PBEsol predicts that a neutral vacant sulfur site (VS) in Sc$_4$PS$_4$ [#87] (pure-element reservoirs, 36-atom supercell) has a formation energy of 4.21 eV. HSE06 predicts that an indium substitutional on germanium (InGe) in GeSi$_{11}$ [#146] (sublattice concentration 1/4) (remark: doubtful) has a substitution energy of 1.55 eV. r2SCAN gives a neutral Mg vacancy (next to 4 Au, 6 Mg and 4 Zn) in Mg3Au2Zn [P4/mmm] (24-atom cell) a mean outward shift of the defect site's first shell of neighbours of -0.165 Å and a largest shift of a host atom of 0.512 Å. r2SCAN predicts that the (010) facet of La$_4$AuBr$_5$ [#12] (4.1-Å-thick slab) has a surface energy of 0.53 J/m2. r2SCAN gives a neutral vacant tantalum site (VTa) in Ta$_2$WRu$_9$ [#123] (supercell size: 48 atoms) a density of states within about 0.4 eV of the Fermi level of 1.054 states/eV per atom. PBEsol+SOC predicts that Ba$_3$HfTiMnO$_9$ [#156] has a magnetic moment of 0.20 μB/atom. PBEsol gives the (110) facet of YbPb [#123] (7.5-Å-thick slab) (remark: doubtful) a density of states within about 0.2 eV of the Fermi level of 2.411 states/eV per atom. MACE-MPA-0 (machine-learned potential) gives a titanium substitutional on lutetium (TiLu) (site 3 of 4) in Sr$_3$Lu$_4$O$_9$ [#146] (sublattice concentration 1/8) a substitution energy of 1.42 eV. r²SCAN+rVV10+SOC predicts that the (010) facet of ZrTa$_2$C$_3$ [#15] (14.3-Å-thick slab) has a work function of 3.36 eV. HISS gives the (110) surface of Pb4SnS5 [I4/m] (13.1 Å film) an ionization potential of 4.89 eV. r2SCAN gives CdMgZn$_4$Te$_6$ [#8] an electron effective mass of 0.13 m_e. HISS gives a neutral vacant strontium site (VSr) (15-fold site) in Sr$_4$Ca$_3$Au$_2$ [#12] (supercell size: 27 atoms) a density of states within about 0.4 eV of the Fermi level of 0.716 states/eV per atom.